DFT results

| Compound | Case | Method | Remark | Stable charge across the gap of In0.5Ga0.5As [e] |
|---|---|---|---|---|
| an O vacancy with added F near the interface of Al2O3 on cation-terminated In0.5Ga0.5As(001) | 0.1 Å into the In0.5Ga0.5As from interface 1, the upper cation-terminated (001) face of In0.5Ga0.5As against Al2O3 | HISS | one site in one model; shallow levels aren't counted; includes a wider rearrangement of the stack | 1 |